Computed values

[AK13] MgHgZn2Te4 (I-42m): mean electron effective mass = 0.22 m_e
[HSE06] Lu5In (P4/mmm): bulk modulus = 45 GPa
[PBEsol] ordered Mg0.5Cd0.5Se0.75S0.25 (#1): transverse speed of sound in a polycrystal = 1.840 km/s, elastic Debye temperature = 209.5 K
[DD-PBE0] zincblende AlSb, biaxially strained by +0.75% in the (110) plane: calculated band gap = 1.63 eV; vs expt.: unstrained AlSb (sphalerite, F-43m): band gap = 1.6 eV (298 K)
[PBEsol] Na2PbGeTe4 (#121): elastic Debye temperature = 88.63 K
[PBEsol] Mg3PI3 (Pm) (remark: doubtful): hole mass (harmonic mean over directions) = 0.619 m_e
[MACE-MPA-0+D3(BJ) (machine-learned potential)] ordered BiSeI0.5Br0.5 (#6): lowest optical phonon at the zone centre (negative if imaginary) = 38.21 cm⁻¹
[PBEsol] Mg2ZnO3 (#139), -1.2% strain applied along the [110] axis: volume = 9.4 Å³/atom
[HSE06+BSE] rhombohedral BN: binding energy of the lowest direct exciton = 0.833 eV, energy of the lowest bright exciton = 5.194 eV, refractive index at 589 nm with excitons = 2.205; vs expt.: BN (cubic, F-43m): refractive index = 2.12; BN (hBN, P63/mmc): exciton binding energy = 149 meV (single crystal, optical absorption and cathodoluminescence)
[r2SCAN] Mg3Y2Sc (#123): formation energy = -0.10 eV/atom
[optB86b-vdW] Sb2S2Se (R-3m): elastic constant C13 = 20.58 GPa, elastic constant C33 = 38.65 GPa, elastic constant C44 = 23.79 GPa, Poisson's ratio (Hill average) = 0.238
[r2SCAN] Al3B2P3As2 (#160), biaxially strained by +1.5% in the (0001) plane (remark: without LO-TO splitting): highest zone-center phonon frequency = 743 cm-1